Computed values

CH3CCHC(CH3)O* dissociation to CH3CCHCCH3* + O* on the Al3Sc(111) surface exposing both Al and Sc
functional: RPBE//rev-vdW-DF2
activation energy (Ea) relative to the adsorbed reactant state: 0.68 eV